Calculations on Rh₂Co₂NiPtAl₆ (Imm2) with PET-OMat-S (machine-learned potential) yield a formation energy per atom of -0.80 eV atom⁻¹.
Calculations on BiSbSe₂Te (R3m) with PET-OMAD-S+D3(BJ) (machine-learned potential) yield an isotropic shear modulus μ (Hill approximation) of 23.45 GPa, an E_Hill of 60.54 GPa, a C11 of 82.08 GPa, a C12 of 27.35 GPa, a C13 of 37.98 GPa and a C33 of 63.44 GPa.